orthorhombic KTlAl2F8 (potassium thallium aluminum fluoride) [Cmmm, orthorhombic], +2% (001) biaxial strain, out-of-plane dimension fixed
functional: HSE06@PBE
theoretical smallest valence-to-conduction band gap at the same k-point: 7.266 eV

rhombohedral ordered Mg0.75Zn0.25O [R-3m, rhombohedral]
functional: HSEsol
theoretical smallest valence-to-conduction band gap at the same k-point: 5.110 eV